First-principles data

When niobium subcarbide (Pbcn) (spin-orbit: if heavy) is calculated with anisotropic Eliashberg theory in r²SCAN, the T_c (anisotropic Eliashberg, r2SCAN, any SOC correction included) is 0.1 K.

We ran anisotropic Eliashberg theory in r²SCAN on YZr2N3 (I4/mmm) and found that its T_c (anisotropic Eliashberg, r2SCAN, any SOC correction included) is 8.4 K.